Ir(hfac)(CO) adsorbed on Ir(111), hfac: hexafluoroacetylacetonate by optB88-vdW//rev-vdW-DF2 (remark: the same calculation in rev-vdW-DF2 missed its lab check) -> reaction energy of formation from solid iridium and the gases CH₄, H₂O, HF and H₂ 10.06 eV